Relaxed structures from a DFT study of Fe on Ge's site at the 90° Shockley partial in Ge (Fd-3m)

They can include metastable forms and reference structures, such as a clean host or a free molecule. Learned potentials proposed many of the starting structures, and made any amorphous part.

The defect in the dipole's cell (FeGe575, charge -2, net moment 4 μB), relaxed in r2SCAN:
576
Lattice="19.6782 -19.7375 0.0104 21.9969 19.7375 -0.0297 0 0 16.0607" pbc="T T T"
Ge 22.771 -16.017 0.007
Ge 22.688 -13.558 0.007
Ge 18.028 -12.752 0.005
Ge 24.968 -12.689 0.007
Ge 11 -10.308 0.009
Ge 18.014 -10.283 0.006
Ge 24.951 -10.245 0.007
Ge 20.34 -9.455 0.007
Ge 20.384 -6.992 0.011
Ge 27.285 -6.983 0.004
Ge 15.736 -6.165 0.002
Ge 22.711 -6.16 0.01
Ge 29.59 -6.187 0.023
Ge 8.613 -6.141 0.004
Ge 15.845 -3.694 0.006
Ge 22.831 -3.701 0.015
Ge 29.655 -3.743 0.045
Ge 3.825 -2.872 0.01
Ge 18.221 -2.885 0.009
Ge 25.164 -2.866 0.009
Ge 18.536 -0.432 0.016
Ge 25.443 -0.413 0.01
Ge 1.109 0.413 0.011
Ge 20.873 0.412 0.004
Ge 28.144 2.846 0.018
Ge 7.667 2.92 -0.007
Ge 21.155 2.866 0.011
Ge 14.357 3.015 0.02
Ge 23.499 3.702 0.014
Ge 16.662 3.755 0.009
Ge 30.613 6.111 0.032
Ge 16.722 6.19 0.007
Ge 23.609 6.164 0.006
Ge 32.971 6.919 -0.02
Ge 19.028 6.997 0.002
Ge 25.948 6.982 0.01
Ge 19.049 9.445 -0.002
Ge 12.159 9.461 -0.014
Ge 25.979 9.45 -0.002
Ge 14.463 10.243 0.019
Ge 21.351 10.279 -0.009
Ge 28.313 10.269 0.005
Ge 14.438 12.672 0.041
Ge 21.314 12.736 -0.02
Ge 28.288 12.746 -0.011
Ge 16.728 13.48 -0.018
Ge 23.617 13.567 -0.02
Ge 23.519 16.027 -0.027
Ge 31.96 -2.991 0.106
Ge 3.481 -0.41 0.07
Ge 7.946 0.452 0.068
Ge 30.547 3.623 0.056
Ge 13.929 0.637 0.28
Ge 32.388 -0.612 0.583
Ge 11.606 0.648 1.308
Ge 34.713 -0.612 1.675
Ge 11.039 3 1.843
Ge 12.201 -6.084 1.94
Ge 12.24 -3.578 1.874
Ge 39.313 0.404 1.925
Ge 8.713 7.073 1.939
Ge 17.009 -16.866 1.994
Ge 19.309 -16.024 2.007
Ge 19.218 -13.565 2.009
Ge 26.12 -13.523 1.999
Ge 14.486 -12.81 2.007
Ge 21.524 -12.735 2.011
Ge 14.496 -10.309 2.004
Ge 21.501 -10.277 2.012
Ge 28.379 -10.243 1.986
Ge 16.836 -9.471 2.016
Ge 30.694 -9.49 2.005
Ge 9.835 -9.438 2.02
Ge 23.805 -9.437 2.016
Ge 30.693 -7.072 2.014
Ge 16.881 -6.99 2.022
Ge 23.843 -6.985 2.019
Ge 9.846 -6.927 2.007
Ge 19.228 -6.174 2.021
Ge 26.154 -6.163 2.012
Ge 5.032 -3.681 2.024
Ge 19.343 -3.707 2.029
Ge 26.254 -3.709 2.021
Ge 35.215 -2.999 1.972
Ge 21.694 -2.877 2.023
Ge 7.356 -2.822 2.038
Ge 14.688 -2.82 1.992
Ge 21.947 -0.419 2.031
Ge 28.765 -0.431 2.029
Ge 17.506 0.412 2.05
Ge 24.296 0.42 2.009
Ge 4.254 2.89 2.007
Ge 17.723 2.868 2.02
Ge 24.634 2.871 2.028
Ge 34.135 3.505 1.979
Ge 20.044 3.696 2.022
Ge 27.015 3.677 2.039
Ge 6.5 3.772 1.978
Ge 13.269 3.895 2.001
Ge 34.14 6.032 1.979
Ge 20.148 6.153 2.01
Ge 27.11 6.151 2.023
Ge 13.297 6.301 2.012
Ge 15.611 7.022 2.015
Ge 22.466 6.992 2.012
Ge 15.615 9.448 2.02
Ge 29.496 9.446 2.02
Ge 22.5 9.455 2.002
Ge 17.909 10.264 2.008
Ge 24.82 10.286 2.003
Ge 17.872 12.705 1.999
Ge 24.795 12.752 1.992
Ge 20.151 13.555 1.986
Ge 27.115 13.589 1.995
Ge 20.052 16.008 1.97
Ge 22.327 16.85 1.976
Ge 21.979 19.309 1.97
Ge 32.983 -6.282 2.084
Ge 32.963 -3.858 2.126
Ge 28.563 -2.9 2.05
Ge 15.187 -0.388 2.09
Ge 4.659 0.438 2.077
Ge 31.669 2.738 2.095
Ge 29.471 6.949 2.05
Ge 7.076 -0.352 2.191
Ge 31.082 0.315 2.406
Ge 11.747 -0.357 3.613
Ge 35.763 0.345 3.767
Ge 11.136 -2.764 3.91
Ge 38.172 -0.439 3.907
Ge 9.881 3.857 3.863
Ge 9.869 6.28 3.923
Ge 20.493 -16.852 4.015
Ge 22.774 -16.01 4.023
Ge 15.715 -13.59 4.009
Ge 22.682 -13.559 4.02
Ge 18.037 -12.755 4.017
Ge 24.971 -12.726 4.017
Ge 11.003 -10.309 4.021
Ge 18.02 -10.287 4.019
Ge 24.94 -10.281 4.019
Ge 20.343 -9.462 4.021
Ge 27.233 -9.461 4.003
Ge 13.333 -9.434 4.004
Ge 20.385 -6.999 4.024
Ge 27.243 -7.033 4.018
Ge 13.355 -6.928 3.983
Ge 29.552 -6.298 4.018
Ge 22.706 -6.165 4.026
Ge 8.684 -6.051 4.025
Ge 15.72 -6.135 4.029
Ge 29.576 -3.891 4.037
Ge 36.332 -3.764 4.005
Ge 15.8 -3.654 4.04
Ge 22.819 -3.707 4.029
Ge 8.673 -3.529 4.019
Ge 3.798 -2.879 4.019
Ge 18.198 -2.87 4.041
Ge 25.142 -2.881 4.029
Ge 3.458 -0.418 4.02
Ge 25.352 -0.422 4.034
Ge 1.125 0.422 3.983
Ge 27.666 0.381 4.024
Ge 35.468 2.813 3.957
Ge 14.293 2.905 3.986
Ge 21.16 2.866 4.034
Ge 7.614 3.019 4.013
Ge 16.609 3.695 4.022
Ge 23.502 3.704 4.034
Ge 37.788 3.678 3.971
Ge 16.703 6.145 4.017
Ge 23.615 6.171 4.022
Ge 32.989 6.917 4.001
Ge 19.011 6.969 4.016
Ge 25.955 6.997 4.023
Ge 12.159 7.071 4.017
Ge 19.042 9.419 4.007
Ge 12.155 9.49 4.023
Ge 25.997 9.474 4.011
Ge 14.472 10.236 4.032
Ge 21.34 10.269 4.007
Ge 28.334 10.315 4.015
Ge 21.308 12.728 3.994
Ge 28.335 12.807 4.001
Ge 16.722 13.526 4.004
Ge 23.608 13.559 3.995
Ge 23.504 16.016 3.983
Ge 18.902 16.848 3.975
Ge 18.503 -0.417 4.109
Ge 14.042 0.442 4.07
Ge 20.87 0.411 4.074
Ge 28.153 2.818 4.062
Ge 30.6 3.57 4.138
Ge 30.633 6.079 4.074
Ge 14.456 12.658 4.055
Ge 31.811 -3.006 4.153
Ge 8.045 0.631 4.296
Ge 31.229 -0.657 4.702
Ge 10.356 0.641 5.34
Ge 28.944 -0.634 5.824
Ge 34.912 -0.448 5.898
Ge 39.35 0.409 5.912
Ge 10.916 2.983 5.871
Ge 17.001 -16.866 6.016
Ge 19.305 -16.03 6.025
Ge 19.215 -13.569 6.029
Ge 26.117 -13.508 6.04
Ge 14.545 -12.747 6.02
Ge 21.521 -12.742 6.031
Ge 14.526 -10.267 6.01
Ge 21.494 -10.284 6.033
Ge 28.386 -10.254 6.006
Ge 23.798 -9.454 6.028
Ge 30.687 -9.456 6.039
Ge 9.836 -9.443 6.031
Ge 16.86 -9.45 6.026
Ge 16.9 -6.98 6.026
Ge 23.828 -7.006 6.035
Ge 30.687 -7.035 6.049
Ge 9.846 -6.936 6.029
Ge 19.244 -6.169 6.033
Ge 26.134 -6.197 6.03
Ge 12.196 -6.092 6.008
Ge 26.204 -3.76 6.043
Ge 5.013 -3.698 6.019
Ge 19.362 -3.707 6.037
Ge 12.227 -3.589 5.985
Ge 28.508 -3.017 6.032
Ge 21.712 -2.874 6.044
Ge 35.18 -2.921 5.997
Ge 7.317 -2.817 6.013
Ge 4.255 2.902 6.022
Ge 17.704 2.863 6.038
Ge 24.639 2.875 6.044
Ge 13.228 3.741 6.002
Ge 20.034 3.689 6.036
Ge 27.01 3.688 6.05
Ge 34.302 3.656 6.008
Ge 6.508 3.795 6.041
Ge 20.142 6.149 6.026
Ge 34.221 6.134 6.005
Ge 13.264 6.187 6.01
Ge 27.108 6.16 6.033
Ge 15.578 6.968 6.021
Ge 22.462 6.986 6.026
Ge 29.461 6.972 6.048
Ge 8.727 7.05 5.959
Ge 15.604 9.402 6.025
Ge 22.497 9.449 6.015
Ge 29.493 9.46 6.022
Ge 17.9 10.238 6.008
Ge 24.816 10.278 6.016
Ge 17.877 12.682 5.991
Ge 24.787 12.743 6.003
Ge 20.153 13.554 5.997
Ge 27.104 13.577 6.004
Ge 20.064 16.013 5.984
Ge 22.342 16.854 5.99
Ge 22.035 19.32 5.965
Ge 32.992 -6.275 6.066
Ge 32.965 -3.852 6.109
Ge 14.643 -2.819 6.073
Ge 6.795 -0.38 6.122
Ge 22.009 -0.422 6.068
Ge 4.487 0.434 6.056
Ge 17.328 0.42 6.117
Ge 24.35 0.419 6.075
Ge 31.978 2.794 6.124
Ge 14.9 -0.351 6.213
Ge 32.635 0.376 6.371
Ge 10.223 -0.388 7.62
Ge 10.854 -2.8 7.915
Ge 36.037 0.373 7.89
Ge 9.882 3.843 7.913
Ge 20.486 -16.853 8.038
Ge 22.77 -16.016 8.04
Ge 15.726 -13.57 8.036
Ge 22.688 -13.557 8.04
Ge 18.045 -12.739 8.04
Ge 24.968 -12.689 8.04
Ge 11.008 -10.296 8.041
Ge 18.024 -10.27 8.04
Ge 24.951 -10.245 8.039
Ge 13.346 -9.454 8.021
Ge 20.348 -9.448 8.042
Ge 27.253 -9.424 8.016
Ge 13.384 -6.966 8
Ge 20.391 -6.984 8.047
Ge 27.284 -6.983 8.037
Ge 15.74 -6.16 8.036
Ge 22.719 -6.156 8.048
Ge 8.613 -6.14 8.034
Ge 36.343 -3.81 7.97
Ge 8.528 -3.663 8.024
Ge 15.848 -3.69 8.04
Ge 3.827 -2.869 8.042
Ge 18.226 -2.882 8.047
Ge 25.588 -0.423 8.018
Ge 38.341 -0.437 7.951
Ge 28.035 0.342 7.969
Ge 1.119 0.417 8.049
Ge 28.223 2.819 8.011
Ge 35.508 2.813 8.022
Ge 7.663 2.921 8.024
Ge 21.158 2.865 8.046
Ge 23.502 3.7 8.049
Ge 37.809 3.699 8.012
Ge 16.657 3.755 8.04
Ge 30.647 6.096 8.033
Ge 16.72 6.19 8.037
Ge 23.608 6.163 8.036
Ge 9.861 6.266 7.969
Ge 32.996 6.936 8.013
Ge 12.159 7.042 8.013
Ge 19.025 6.997 8.029
Ge 25.947 6.982 8.039
Ge 19.049 9.443 8.021
Ge 12.158 9.465 8.023
Ge 25.979 9.451 8.026
Ge 14.473 10.219 8.028
Ge 21.349 10.282 8.02
Ge 28.31 10.276 8.029
Ge 14.46 12.638 8.04
Ge 21.315 12.739 8.009
Ge 28.286 12.751 8.015
Ge 16.734 13.492 7.988
Ge 23.618 13.571 8.011
Ge 23.523 16.03 8.004
Ge 18.905 16.832 7.986
Ge 29.592 -6.183 8.058
Ge 22.839 -3.693 8.057
Ge 29.644 -3.738 8.074
Ge 25.177 -2.865 8.058
Ge 3.486 -0.408 8.106
Ge 18.546 -0.43 8.06
Ge 20.889 0.41 8.059
Ge 7.942 0.452 8.099
Ge 14.353 3.014 8.051
Ge 30.629 3.596 8.069
Ge 31.964 -3.005 8.16
Ge 13.921 0.635 8.31
Ge 32.476 -0.637 8.62
Ge 11.599 0.647 9.339
Ge 34.776 -0.677 9.689
Ge 12.239 -3.577 9.905
Ge 11.035 3 9.873
Ge 17.017 -16.864 10.045
Ge 19.315 -16.019 10.049
Ge 19.223 -13.56 10.047
Ge 26.12 -13.521 10.032
Ge 14.497 -12.796 10.043
Ge 21.529 -12.73 10.046
Ge 14.504 -10.299 10.038
Ge 21.509 -10.27 10.046
Ge 28.379 -10.241 10.02
Ge 30.688 -9.479 10.043
Ge 9.837 -9.434 10.05
Ge 9.846 -6.925 10.038
Ge 12.201 -6.082 9.972
Ge 35.233 -3.064 9.99
Ge 14.687 -2.819 10.023
Ge 24.423 0.406 10.039
Ge 39.346 0.41 9.996
Ge 4.254 2.891 10.041
Ge 24.669 2.866 10.041
Ge 34.148 3.53 10.016
Ge 27.053 3.654 10.036
Ge 6.5 3.773 10.011
Ge 13.266 3.895 10.031
Ge 34.157 6.049 10.015
Ge 27.125 6.136 10.031
Ge 20.146 6.158 10.04
Ge 13.295 6.3 10.043
Ge 29.48 6.947 10.049
Ge 15.608 7.024 10.044
Ge 22.464 6.994 10.04
Ge 8.712 7.074 9.972
Ge 15.614 9.448 10.048
Ge 29.5 9.444 10.031
Ge 22.498 9.456 10.031
Ge 17.909 10.263 10.026
Ge 24.819 10.286 10.031
Ge 17.873 12.701 10.012
Ge 24.793 12.752 10.023
Ge 20.153 13.551 10.016
Ge 27.114 13.587 10.026
Ge 20.055 16.002 9.998
Ge 22.33 16.849 10.007
Ge 22.002 19.31 10.018
Ge 16.843 -9.463 10.051
Ge 23.814 -9.428 10.05
Ge 30.693 -7.057 10.056
Ge 16.888 -6.983 10.056
Ge 23.861 -6.974 10.054
Ge 33.008 -6.354 10.073
Ge 19.236 -6.168 10.057
Ge 26.174 -6.145 10.051
Ge 32.996 -3.962 10.134
Ge 5.03 -3.682 10.056
Ge 19.356 -3.7 10.066
Ge 26.297 -3.689 10.065
Ge 21.712 -2.87 10.065
Ge 28.615 -2.87 10.101
Ge 7.354 -2.823 10.069
Ge 15.181 -0.387 10.12
Ge 22.027 -0.418 10.06
Ge 29.004 -0.424 10.106
Ge 4.661 0.439 10.113
Ge 17.498 0.417 10.08
Ge 31.719 2.726 10.112
Ge 17.72 2.874 10.052
Ge 20.042 3.701 10.051
Ge 7.077 -0.352 10.225
Ge 31.354 0.289 10.558
Ge 11.741 -0.357 11.642
Ge 35.687 0.285 11.832
Ge 11.134 -2.766 11.941
Ge 38.133 -0.462 11.933
Ge 9.88 3.856 11.894
Ge 15.7 -13.61 12.046
Ge 24.98 -12.709 12.05
Ge 13.331 -9.433 12.035
Ge 27.256 -9.421 12.036
Ge 13.356 -6.927 12.015
Ge 36.351 -3.82 12.024
Ge 8.671 -3.532 12.05
Ge 1.132 0.425 12.03
Ge 35.422 2.764 12.001
Ge 14.291 2.905 12.015
Ge 7.615 3.018 12.045
Ge 23.517 3.7 12.046
Ge 37.753 3.652 12.013
Ge 23.621 6.167 12.042
Ge 9.869 6.279 11.954
Ge 32.982 6.921 12.029
Ge 19.009 6.976 12.045
Ge 25.965 6.987 12.037
Ge 12.157 7.071 12.048
Ge 19.037 9.427 12.037
Ge 25.999 9.466 12.033
Ge 21.339 10.268 12.038
Ge 28.338 10.303 12.037
Ge 21.304 12.725 12.027
Ge 28.335 12.798 12.029
Ge 16.727 13.487 12.027
Ge 23.605 13.556 12.028
Ge 23.498 16.013 12.017
Ge 18.902 16.831 12.003
Ge 20.5 -16.848 12.053
Ge 22.781 -16.003 12.058
Ge 22.691 -13.549 12.053
Ge 18.025 -12.763 12.052
Ge 11.004 -10.307 12.052
Ge 18.018 -10.293 12.052
Ge 24.96 -10.258 12.052
Ge 20.344 -9.46 12.054
Ge 20.396 -6.996 12.057
Ge 27.296 -6.98 12.054
Ge 22.721 -6.154 12.06
Ge 29.602 -6.187 12.062
Ge 8.683 -6.054 12.057
Ge 15.719 -6.134 12.06
Ge 15.801 -3.652 12.069
Ge 22.852 -3.695 12.065
Ge 29.726 -3.749 12.084
Ge 3.794 -2.883 12.053
Ge 18.198 -2.867 12.069
Ge 25.186 -2.859 12.07
Ge 31.996 -2.889 12.084
Ge 3.463 -0.419 12.06
Ge 18.513 -0.414 12.126
Ge 25.502 -0.409 12.083
Ge 14.037 0.443 12.098
Ge 20.887 0.413 12.08
Ge 27.872 0.392 12.107
Ge 28.178 2.848 12.079
Ge 21.17 2.869 12.054
Ge 30.584 3.624 12.117
Ge 16.606 3.704 12.053
Ge 30.625 6.109 12.079
Ge 16.699 6.156 12.051
Ge 12.154 9.489 12.054
Ge 14.472 10.231 12.066
Ge 14.451 12.647 12.089
Ge 8.048 0.629 12.328
Fe 32.716 -0.603 12.424
Ge 10.357 0.641 13.374
Ge 34.687 -0.613 13.905
Ge 39.306 0.39 13.942
Ge 10.918 2.983 13.902
Ge 16.99 -16.88 14.043
Ge 14.495 -12.795 14.05
Ge 14.504 -10.3 14.039
Ge 28.388 -10.253 14.035
Ge 12.194 -6.093 14.038
Ge 5.012 -3.704 14.049
Ge 12.226 -3.589 14.015
Ge 35.229 -3.006 14.029
Ge 7.316 -2.82 14.045
Ge 34.155 3.544 14.031
Ge 13.23 3.74 14.032
Ge 34.159 6.056 14.032
Ge 13.265 6.186 14.039
Ge 8.728 7.051 13.989
Ge 22.498 9.446 14.044
Ge 17.898 10.237 14.046
Ge 24.819 10.27 14.043
Ge 17.87 12.677 14.034
Ge 24.787 12.737 14.033
Ge 20.147 13.549 14.033
Ge 27.105 13.568 14.035
Ge 20.052 16.007 14.022
Ge 22.331 16.851 14.024
Ge 22.008 19.316 13.996
Ge 19.297 -16.035 14.056
Ge 19.214 -13.571 14.06
Ge 26.119 -13.506 14.07
Ge 21.522 -12.736 14.061
Ge 21.504 -10.274 14.062
Ge 16.842 -9.469 14.055
Ge 30.684 -9.453 14.067
Ge 9.834 -9.445 14.062
Ge 23.813 -9.432 14.057
Ge 16.891 -6.993 14.054
Ge 23.861 -6.975 14.065
Ge 30.691 -7.033 14.076
Ge 9.844 -6.939 14.06
Ge 32.989 -6.275 14.107
Ge 19.237 -6.175 14.06
Ge 26.176 -6.139 14.06
Ge 32.978 -3.86 14.101
Ge 19.36 -3.712 14.061
Ge 26.306 -3.684 14.072
Ge 21.711 -2.874 14.065
Ge 28.633 -2.866 14.079
Ge 14.641 -2.818 14.102
Ge 22.008 -0.421 14.073
Ge 29.088 -0.43 14.105
Ge 4.493 0.434 14.09
Ge 17.33 0.422 14.135
Ge 24.345 0.423 14.064
Ge 31.749 2.743 14.143
Ge 4.261 2.902 14.053
Ge 17.707 2.867 14.064
Ge 24.638 2.878 14.066
Ge 20.039 3.692 14.058
Ge 27.005 3.698 14.068
Ge 6.511 3.796 14.071
Ge 20.144 6.153 14.053
Ge 27.104 6.165 14.06
Ge 15.576 6.979 14.06
Ge 22.467 6.983 14.051
Ge 29.459 6.97 14.076
Ge 15.596 9.417 14.071
Ge 29.491 9.456 14.054
Ge 6.799 -0.382 14.155
Ge 14.901 -0.35 14.238
Ge 31.614 0.247 14.36
Ge 10.228 -0.388 15.652
Ge 35.885 0.339 15.833
Ge 10.855 -2.801 15.946
Ge 9.884 3.843 15.943
Ge 13.337 -9.464 16.049
Ge 27.252 -9.424 16.043
Ge 13.38 -6.973 16.028
Ge 36.336 -3.831 16.036
Ge 38.235 -0.448 15.957
Ge 27.804 0.392 16.024
Ge 35.451 2.786 16.014
Ge 37.77 3.674 16.027
Ge 9.862 6.266 15.997
Ge 12.161 7.039 16.04
Ge 18.888 16.83 16.024
Ge 20.488 -16.857 16.063
Ge 15.705 -13.593 16.058
Ge 8.53 -3.664 16.054
